First-principles data

formula & symmetry & theory & magnetization M [Bohr magnetons per atom] \\
\hline
orthorhombic PtNbGe & Pnma, No. 62 & r2SCAN meta-GGA & 0.0 \\